Computed values

Compound & Symmetry & Case & Theory & Remark & Result \\
\hline
the gas-phase dissociative electron attachment e⁻ + Ga(SH) → Ga⁻ + SH & - & - & B2GP-PLYP-D3(BJ)//ωB97X-D3(BJ) & not checked against measurements; an atom's spin-orbit lowering may be too small & thermochemical threshold energy at 0 K 3.39 eV \\
the reaction CCN* → C2* + N* on Rh(211) & - & - & harmonic transition-state theory on RPBE//rev-vdW-DF2 & - & log10 of the forward rate constant in s⁻¹ (200 °C) -4.5; log10 of the forward rate constant in s⁻¹ (300 °C) -1.5; log10 of the forward rate constant in s⁻¹ (400 °C) 0.6; log10 of the backward rate constant in s⁻¹ (300 °C, per site at unit coverages) -5.7 \\
one N atom replacing one O atom in amorphous In-Ga oxide (In:Ga atomic ratio 3:1) & - & - & HSE06 (relaxed in HSE06) & a learned potential made the glass; not checked against measurements, and a related check on crystals missed; the sites that gave a value needn't be typical & standard deviation over sites of the reaction energy of filling the O vacancy (from ½N2, charge 0 when empty and -1 when filled, Fermi level at the conduction band minimum) 0.43 eV \\
gas-phase reaction Hf(tBu)(OMe)3 → HfH(OMe)3 + Me2C=CH2 & - & - & ωB97M-V//PBE0-D3(BJ) & not checked against measurements & reaction enthalpy at 298 K 88.3 kJ/mol; Gibbs energy of reaction at 298 K and 1 bar 39 kJ/mol; Gibbs energy of reaction at 500 K and 1 bar 2 kJ/mol; Gibbs energy of reaction at 700 K and 1 bar -34 kJ/mol \\
monoclinic HfO$_2$ & - & Bi$_{Hf}$, spin state with total moment 1 μB for defect charge 0 and 0 μB for defect charge -1 & HISS & one charge is never the lowest (negative U); this method missed its lab check & transition level above valence band (0/-1) 2.43 eV; transition level below conduction band (0/-1) 4.14 eV \\
single Mo atom on a freestanding hexagonal-phase SiO$_2$ bilayer, pristine & - & - & HSE06+rVV10 on r2SCAN+rVV10 geometries & the same calculation in r2SCAN+rVV10 missed its lab check & binding energy (at its deepest site, against the free atom, positive if bound) 0.16 eV; energy relative to the free atom (at the transition state for passing through) 1.04 eV \\
plasma-free ALD of Ru metal on Ru(10-15) with the ethyl complex CpRu(CO)2(C2H5) and HCOOH & - & doses: 10 Pa for 2 s then 100 Pa for 10 s, with 5 s purges & a mean-field microkinetic model on RPBE//rev-vdW-DF2 (worse than guessing on published processes) & this model missed its lab check; every site acts as a step edge in the model; the precursor already loosens a ligand as it lands; the model has no sink for the precursor's carbon, so any that stays limits growth & lowest temperature of the ALD window (scanned from 50 to 400 °C) 175 °C \\
N_O in amorphous In-Ga-Zn-O (In:Ga:Zn = 1:1:4) & - & at an O site with original Zn–O bonds of 1.97 and 1.97 Å and In–O bonds of 2.08 and 2.48 Å & DFT-HSE06 & a learned potential made the glass; not checked against measurements, and a related check on crystals missed; one site in one model & transition level above valence band (+1/-1) 1.67 eV \\
dissociative attachment process e + C$_2$F$_3$I → F⁻ + CFICF in the gas phase & - & parent molecule: trifluoroiodoethylene & ωB97M-V//ωB97X-D3(BJ) & not checked against measurements & thermochemical threshold energy at 0 K 2.11 eV \\
MgO & - & Se$_{O}$, electrically neutral, 1x10^20 defects/cc & HSE06 (partly with r2SCAN force constants) + T-matrix and Boltzmann transport & the same calculation in r2SCAN missed its lab check & mean phonon-defect scattering rate (2 THz) 0.77 ns⁻¹; mean phonon-defect scattering rate (3 THz) 4.5 ns⁻¹; mean phonon-defect scattering rate (4 THz) 23 ns⁻¹; mean phonon-defect scattering rate (6 THz) 180 ns⁻¹; mean phonon-defect scattering rate (8 THz) 190 ns⁻¹; mean phonon-defect scattering rate (12 THz) 240 ns⁻¹ \\
gaseous BF(OH)2 & - & name: fluorodihydroxyborane & ωB97M-V without VV10//ωB97X-D3(BJ) & not checked against measurements & mean static electronic polarizability 3.57 Å³ \\
SiF$_2$ adsorbed on the (10-12) facet of TaSi$_2$ with Si as the terminating layer & - & - & r2SCAN+rVV10//rev-vdW-DF2 & the same calculation in rev-vdW-DF2 missed its lab check on binding energies & harmonic free energy of adsorption at 10 Pa (200 °C) -0.85 eV; harmonic free energy of adsorption at 10 Pa (300 °C) -0.61 eV; harmonic free energy of adsorption at 10 Pa (400 °C) -0.36 eV \\
reaction CH$_3$COOH + W(O)$_2$(OH)(OW(O)$_2$(OH)) → W(O)$_2$(OH)(OC(O)(CH$_3$)) + W(O)$_2$(OH)$_2$ in aqueous solution & - & undissociated solutes at 1 mol L⁻¹ in pure water, no explicit solvent molecules & DLPNO-CCSD(T)/CBS//B3LYP-D4 plus ωB97M-V/SMD solvation & checked against only a few measurements & Gibbs energy of reaction at 25 °C 39.1 kJ/mol \\
bixbyite In2O3 & Ia-3 & interstitial O, charge +1, spin 1/2, about C1 symmetry, nucleus: O with 1 O at 1.32 Å and 2 In at 2.18 to 2.32 Å, part of the defect and with the most spin & DD-PBE0 on HSE06 geometries & - & isotropic ¹⁷O hyperfine coupling a -45.4 MHz; axial ¹⁷O hyperfine coupling b (A∥ = a + 2b) -96.1 MHz; quadrupole coupling eQVzz/h of ¹⁷O 14.5 MHz; net spin on the atom (in its Voronoi cell) 0.544 electrons \\
P42/nmc tetragonal HfO$_2$, Co on 3.12% of cation sites, compensating O vacancies on 1.56% of O sites & - & 0 GPa, Hf$_{31}$CoO$_{63}$ quasirandom supercell, single configuration & r2SCAN+rVV10 & - & mean Bader charge of Co 1.36 e; mean Bader charge of Hf 2.74 e; mean Bader charge of O -1.37 e \\
Bi & No. 166 & mode I cleavage on (0001), A7-structured & DFT-r2SCAN & this method missed its lab check; leaves out plastic flow and lattice trapping & Griffith mode-I fracture toughness (lowest over the crack front's directions) 0.085 MPa m^0.5; Griffith mode-I fracture toughness (highest over the crack front's directions) 0.087 MPa m^0.5 \\
clean α-Al$_2$O$_3$(0001) & - & ligand transfer O* + CF4 → O-CF3* + F*, which hands F to a top Al atom (originally bonded to 3 O), surface unit cell of 1.37 nm² & r2SCAN+rVV10 & not checked against measurements & adsorption energy before reaction (negative if bound) -0.45 eV; reaction energy (from the separated reactants to the product, at the best site found) -1.61 eV \\
W$_2$C & No. 162 & Ru$_{i}$ migration & optB86b-vdW on r2SCAN geometries & not checked against measurements & migration barrier (within the (001) plane) 0.79 eV; migration barrier (in all three dimensions) 1.92 eV; solution energy at the highest saddle (against bulk Ru) 5.62 eV \\
amorphous SiO2 with 4.1 OH per nm² & - & reaction Ru(C6H6)(chd) → Ru(C6H6)* + chd (Ru(C6H6)(chd) = (benzene)(1,3-cyclohexadiene)ruthenium) at a full inhibitor layer of acetic acid (bound by AcOH + OH* → C2H3O2* + H2O; 3.4 per nm²), less one molecule per cell,, 1.45 nm² cell & r2SCAN+rVV10 & not checked against measurements; one patch of a glass that a learned potential made; the slab has a lower form & reaction energy (from the separated reactants to the separated products) 1.53 eV \\
Al & No. 225 & intrinsic stacking fault (ISF) on (111), 3% out-of-plane tensile strain, with work against the resulting constant stress counted in the energy & DFT-r2SCAN & rough & expansion normal to the fault 0.06 Å \\
a stack of α-In2Se3-type Ga2Se3 (fourfold side down), α-In2Se3-type Ga2Se3 (fourfold side up) and α-In2Se3-type Ga2Se3 (fourfold side up) (bottom to top) in AbBcA BaCcB CbAaC stacking & - & sites lettered from the bottom, anions in capitals & DFT (LDA) & not checked against measurements; rough, as the gap is nearly or fully closed & spacing between the facing atomic planes of layers 1 and 2 (from the bottom) 2.970 Å; spacing between the facing atomic planes of layers 2 and 3 (from the bottom) 3.086 Å \\
reaction HCl* + O* → OH* + Cl* on Si-terminated C54-TiSi2(111) & - & - & r2SCAN+rVV10//rev-vdW-DF2 & the same calculation in rev-vdW-DF2 missed its lab check; a lower minimum lies just before the saddle; the top lies below the separated reactants or products & activation barrier from the separately adsorbed reactants -0.03 eV \\
GaAs (F-43m) at a substitutional Be doping level of 6.9×10²⁰ cm⁻³ (Ga-site dopant fraction x = 3.12%) & - & periodic dopants in the neutral charge state, lattice vectors of the r2SCAN-relaxed undoped host, spin-orbit effects omitted & LAK on r2SCAN geometries & the same calculation in HSE06 missed its lab check & computed change in the band gap on doping (between the host-like band edges) 0.014 eV \\
the gas-phase reaction Al(tBu)Cl2 → AlHCl2 + Me2C=CH2 & - & - & ωB97M-V//PBE0-D3(BJ) & this method missed its lab check & activation enthalpy at 298 K (one step) 150.7 kJ/mol; Gibbs energy of activation at 298 K and 1 bar (one step) 158 kJ/mol; Gibbs energy of activation at 500 K and 1 bar (one step) 163 kJ/mol; Gibbs energy of activation at 700 K and 1 bar (one step) 167 kJ/mol \\